DFT results

According to DFT-r2SCAN, N2TaZn (Immm) has a volume per atom of 16.3 Å^3/atom.

At the r²SCAN+rVV10 level, Ag2ZnSiS4 (I-42m) shows a volume per atom of 20.5 Å^3/atom.

At the derived from VASP (r²SCAN) and from the RPA on formation and cohesion (on r²SCAN's orbitals) level, Mo2N4Ti (C2/m) shows an abs(ΔE_f(RPA) − ΔE_f(DFT)) of 0.20 eV atom⁻¹.

According to DFT-r2SCAN, CaN4Ni5 (R-3m) (remark: the magnetic order is undecided) has a largest local moment of 1.10 μ_B, a spontaneous magnetization of 0.00 T and an abs((N_↑ − N_↓)/(N_↑ + N_↓)) at E_F of 0.00 %.

According to DFT-r2SCAN, Co3IrO6 (Ia-3) has a volume per atom of 10.1 Å^3/atom.

According to r²SCAN+U+rVV10, O5Sn3V (P4mm) (remark: the magnetic order is undecided) has a largest local moment of 0.72 μ_B, a spontaneous magnetization of 0.00 T and an energy of the lowest non-ferromagnetic order relative to the ferromagnetic state of 0.0 meV per magnetic atom.

According to DFT-r2SCAN, strontium disilicide(1 0 0) surface (Pnma) has a specific surface energy of 0.61 J m-2.

According to DFT-HSE06, trigonal K1.5Na0.5SeO4 has a theoretical smallest direct band-gap energy E_g,dir of 5.96 eV.

According to DFT-r2SCAN, Mn3N (Amm2) has a theoretical bandgap of 0.00 eV.

According to G₀W₀@r²SCAN, LBO (lithium triborate) (Pna21) has a smallest direct quasiparticle gap from G0W0 on top of r2SCAN of 10.01 eV and an energy difference between the lowest direct and fundamental quasiparticle gaps (G₀W₀, r²SCAN starting point) of 0.00 eV. Experiment gives it a band gap of 7.78 eV (298 K, direct).

At the PBEsol+DMFT at 600 K with a fixed double counting, paramagnetic level, Fe3Ga2Mn6SiTi6 (C2/m) (double counting: fixed, bands: pbesol, kelvin: 600) shows a DMFT-calculated electronic gap of the paramagnet of 0.0 eV, a ratio of the DMFT effective mass to the band mass of 2.55, a Sommerfeld parameter γ per f.u. in dynamical mean-field theory (DMFT) of 209.4 mJ/(mol K²), a largest long-lived local moment along one axis in paramagnetic DMFT of 1.49 μ_B and a maximum instantaneous local moment along a single axis (DMFT) of 2.51 μ_B.

According to r²SCAN+U, F8NiY2 (C2/m) has an E_f of -3.85 eV atom⁻¹.

According to DFT-r2SCAN, Al6MoTi (Cmmm) has a volume per atom of 15.1 Å^3/atom.

According to r²SCAN+DMFT at 600 K with a fixed double counting, paramagnetic, Sm2Mn2Co15 (R-3m) (double counting: fixed, bands: r2scan, kelvin: 600) (remark: 4f levels left out; 4f moments left out) has a DMFT-calculated electronic gap of the paramagnet of 0.0 eV and an instantaneous local moment (DFT+DMFT) of 3.39 μ_B.

At the DFT-r2SCAN level, Fe3PdSb4 (P63/mmc) shows a volume per atom of 19.1 Å^3/atom.

According to DFT-r2SCAN, WRu3 (Pmma) has a volume per atom of 14.1 Å^3/atom.